First-principles data

compound	symmetry	functional	result
Li2Cr(PO4)2	Cc	HSE06	max. abs. magnetic moment per Cr atom (within atomic spheres) 1.71 μB
MnCl3	C2/c	HSE06	max. abs. magnetic moment per Mn atom (within atomic spheres) 3.70 μB
Mo2(PO4)(P2O7)	C2	HSE06	max. abs. magnetic moment per Mo atom (within atomic spheres) 1.64 μB
Sc2Cr2O7	C2/m	HSE06	max. abs. magnetic moment per Cr atom (within atomic spheres) 1.52 μB
Mg5ScS6	C2/m	HSE06	max. abs. magnetic moment per Sc atom (within atomic spheres) 0.60 μB
TlCdFeF6	P-31c	HSE06	max. abs. magnetic moment per Fe atom (within atomic spheres) 4.13 μB
Rb2Pa(BO3)2	R-3m	HSE06	max. abs. magnetic moment per Pa atom (within atomic spheres) 0.80 μB
Li4MnSbO6	C2	HSE06	max. abs. magnetic moment per Mn atom (within atomic spheres) 3.33 μB
Rb2AgCu2Cl6	C2/m	HSE06	max. abs. magnetic moment per Cu atom (within atomic spheres) 0.28 μB
Mg2NiAuN	P4/mmm	HSE06	max. abs. magnetic moment per Ni atom (within atomic spheres) 0.35 μB
Cs9Fe2O8	C2/c	HSE06	max. abs. magnetic moment per Fe atom (within atomic spheres) 3.52 μB; max. abs. magnetic moment per O atom (within atomic spheres) 0.13 μB
KRhIO6	P312	HSE06	max. abs. magnetic moment per Rh atom (within atomic spheres) 0.53 μB; max. abs. magnetic moment per O atom (within atomic spheres) 0.13 μB